Calculated properties

Calculations on AlFI2 adsorbed on Al-terminated NiAl(100) with rev-vdW-DF2 yield a shortest bond from adsorbate Al to surface Al of 2.54 Å, a shortest bond from adsorbate I to surface Al of 2.73 Å, a Al-F bond length within the adsorbate of 1.67 Å and a Al-I bond length within the adsorbate of 2.78 Å.